Simulation summary

Calculations on C replacing O, plus added H, near the interface of an amorphous HfO2 layer on amorphous In3GaZn2O8 (z = 6.4 Å into amorphous In3GaZn2O8, with z = 0 at interface 2) with hybrid DFT (HSE06) (remark: one site in one model; one charge is only metastable; the glass itself may hold the carrier; the passivant doesn't stay bonded at the defect; includes a wider rearrangement of the stack; this method missed its lab check) yield a +7/+5 trap level above the valence band edge of amorphous In3GaZn2O8 of 2.49 eV.